m-HfO<sub>2</sub>(-111) surface, modified from bare by replacing O with 2 F (0.8 nm⁻²), recoil ejection of F from the surface, single trajectory, topmost F bonded to 3 Hf atoms of the slab and given 7.889 eV of kinetic energy along the outward normal, 1.31 nm² supercell, T = 0 K by r2SCAN molecular dynamics -> normal kinetic energy of the F atom at 6.15 fs 6.89 eV, normal kinetic energy of the F atom at 12.93 fs 5.41 eV, normal kinetic energy of the F atom at 19.24 fs 4.40 eV, normal kinetic energy of the F atom at 27.68 fs 3.53 eV, normal kinetic energy of the F atom at 37.01 fs 2.93 eV, normal kinetic energy of the F atom at 45.41 fs 2.59 eV
AlN (10-10) bearing one F on every topmost Al atom and one H on every topmost N atom, recoil ejection of F from the surface, single trajectory, topmost F bonded to 1 surface Al atom and given 7.99 eV of kinetic energy along the outward normal, 0.93 nm² supercell, T = 0 K by r2SCAN molecular dynamics -> normal kinetic energy of the F atom at 6.2 fs 6.39 eV, normal kinetic energy of the F atom at 13.44 fs 4.35 eV, normal kinetic energy of the F atom at 20.64 fs 3.00 eV, normal kinetic energy of the F atom at 31.14 fs 1.88 eV, normal kinetic energy of the F atom at 44.64 fs 1.24 eV, normal kinetic energy of the F atom at 59.64 fs 0.93 eV